Calculations on monoclinic Zr2N2ICl in C2/m, monoclinic with r2SCAN+rVV10 yield a formation energy per atom of -1.9 eV per atom.